Within PBEsol ΔSCF on HSE06 geometries, a Si atom (bonded to 4 Si at 2.32 to 2.34 Å; 2.8 Å from the defect's centre; 7.7 Å into the Si from the interface) at interstitial H (charge +1; 8.1 Å into the Si from the interface) in a stack of SiO2/Si(001) stack compressed biaxially by 1.5% (remark: atoms' shifts narrowly missed their lab check; one small model of the interface; the frozen core made Si's shifts 12% too large in test molecules) is found to have a Si 2p core-level binding-energy shift ΔEB from the average peak position inside the pristine silicon of 0.28 eV, an initial-state term of the Si 2p XPS chemical shift, measured from the mean peak position within the Si layer of the defect-free model of 0.30 eV and a final-state relaxation part of the Si 2p chemical shift vs. the average line inside defect-free silicon of -0.02 eV.